SnGe2Si3N8 [Pm], -1.2% biaxial strain in the (010) plane | DFT-PBE | longest distance from Sn to its first shell of neighbours: 2.026 Å | strain normal to the (010) plane: 0.427 %
SnSi2 [Imma] | DFT-PBE | longest distance from Sn to its first shell of neighbours: 2.791 Å